First-principles data

Formula; System; Theory; Remark; Result
B3-type GaN with cation-site occupancies of 4.17% Mg and 4.17% Hf; stress-free, one quasi-random Ga44Mg2Hf2N48 cell; r²SCAN+rVV10; not checked against measurements; cell parameter a 4.516 Å
Al₀.₆₇Sc₀.₃₃N:B (2.08 cat%), layered hexagonal structure with the layers fixed flat; stress-free, one quasi-random Al31Sc16BN48 cell; DFT (LDA); not checked against measurements; "cell parameter a 3.386 Å; lattice constant c 4.261 Å"